DFT results

formula & symmetry & system & functional & remark & result \\
\hline
TiSi₂ & #70 & C54 crystal, b axis shortest and c longest, stretched parallel to [010], all but the axial stress relaxed & DFT-r2SCAN & - & lowest normal-mode frequency of a small supercell at tensile strain ε = 15% (centre-of-mass translations omitted, negative for an unstable mode) 0.70 THz \\
ZrO₂ & #137 & tetragonal structure, in shear on (010) along [001], other stresses relaxed & DFT-r2SCAN & - & minimum phonon frequency over q-points commensurate with a small supercell at a shear strain of 5.2% (excluding acoustic modes at Γ, imaginary given as negative) 2.65 THz \\
TiN & #225 & under (110)[001] shear, all other stress components relaxed & DFT-r2SCAN & past the first instability in r2SCAN & minimum phonon frequency over q-points commensurate with a small supercell at a shear strain of 31.5% (excluding acoustic modes at Γ, imaginary given as negative) -2.65 THz; minimum phonon frequency over q-points commensurate with a small supercell at a shear strain of 35% (excluding acoustic modes at Γ, imaginary given as negative) -4.33 THz \\
AlNi & #221 & stretched equally in all directions within (111), thickness unconstrained & DFT-r2SCAN & past the first instability in r2SCAN & minimum phonon frequency over q-points commensurate with a small supercell at a biaxial strain of 10% (excluding acoustic modes at Γ, imaginary given as negative) -1.56 THz; minimum phonon frequency over q-points commensurate with a small supercell at a biaxial strain of 16% (excluding acoustic modes at Γ, imaginary given as negative) -2.95 THz \\
Rh & #225 & under (110)[001] shear, all other stress components relaxed & DFT-r2SCAN & run without spin, though a magnetic state lies lower at the highest stress; past the first instability in r2SCAN & minimum phonon frequency over q-points commensurate with a small supercell at a shear strain of 14% (excluding acoustic modes at Γ, imaginary given as negative) -0.62 THz; minimum phonon frequency over q-points commensurate with a small supercell at a shear strain of 24.5% (excluding acoustic modes at Γ, imaginary given as negative) -4.59 THz \\
Si & #227 & constant hydrostatic P = 8 GPa, tension ∥ [100], other σij relaxed, σ and ε referenced to the state under P alone & DFT-r2SCAN & past the first instability in r2SCAN & lowest normal-mode frequency of a small supercell at tensile strain ε = 22.5% (centre-of-mass translations omitted, negative for an unstable mode) 3.12 THz \\
AlRu & #221 & constant hydrostatic P = 8 GPa, tension ∥ [111], other σij relaxed, σ and ε referenced to the state under P alone & DFT-r2SCAN & run without spin, though a magnetic state lies lower at the highest stress; past the first instability in r2SCAN & lowest normal-mode frequency of a small supercell at tensile strain ε = 15% (centre-of-mass translations omitted, negative for an unstable mode) -1.68 THz \\
W & Im-3m & in compression along [110], other stresses relaxed & DFT-r2SCAN & - & min. phonon freq. (10% compressive strain, small-supercell q-points, excl. Γ acoustic modes, imaginary if < 0) 3.05 THz \\